Q: What does HSE06 on r2SCAN geometries give for an H atom (of a hydroxyl; nearest O at 0.992 and 1.73 Å; its O has In at 2.18 Å (which has 6 O), In at 2.23 Å (6 O)) at interstitial H (charge -1; as a hydroxyl; nearest metals Zn at 2.6 Å, In at 2.6 Å, In at 2.7 Å, Ga at 3.0 Å and In at 3.4 Å) in melt-quenched amorphous InGaZnO4 (quench rate 270 K/ps) (remark: such values missed their lab check, which had only other elements; a learned potential made the glass; metals trap two of the electrons, and in HSE06 such forms are almost never as stable as charge +1)?
A: The ²H quadrupolar coupling constant (C_Q) is 0.213 MHz and the electric field gradient asymmetry parameter is 0.12.